According to DFT (PBEsol), KBe2BO3F2 (R32) (at 15 GPa) has an electron effective mass of 3.26 m_e. At the DFT (PBE) level, tetragonal ordered KCdCl$_{1.5}$I$_{1.5}$ (P$\bar{4}$m2, No. 115) shows an electron effective mass of 0.30 m_e.